DFT results

According to DFT-r2SCAN, ordered Ba0.5Ca0.5N2 [C2] has a ΔEf of -0.62 eV atom⁻¹. According to DFT-r2SCAN, Cu2ZnGeTe2S2 [Fmm2] has a ΔEf of -0.33 eV atom⁻¹. According to DFT-r2SCAN, SrPt3P [Cmcm] has a ΔEf of -0.90 eV atom⁻¹. According to DFT-r2SCAN, Sr2PdPtN2 [Pmmm] has a ΔEf of -0.72 eV atom⁻¹. At the DFT-r2SCAN level, Sc8MgIr2 [C2/m] shows a ΔEf of -0.44 eV atom⁻¹. At the DFT-r2SCAN level, Zr4NiZn3 [P4/mmm] shows a ΔEf of -0.31 eV atom⁻¹. According to DFT-r2SCAN, Zn2Ga7Al2 [C2/m] has a ΔEf of 0.12 eV atom⁻¹. According to DFT-r2SCAN, Gd3AsS2 [P-3m1] has a ΔEf of -2.11 eV atom⁻¹.